* Ga vacancy with added H near the interface of amorphous SiO2 on amorphous InGaZnO4 (model 2), in the amorphous InGaZnO4, 2.4 Å away from interface 1: HSE06 (remark: one site in one model; shallow levels aren't counted; the defect moves or rebonds away from this site; includes a wider rearrangement of the stack) stable charge with the Fermi level at the VBM of amorphous InGaZnO4 2 e, stable charge with the Fermi level at the CBM of amorphous InGaZnO4 -2 e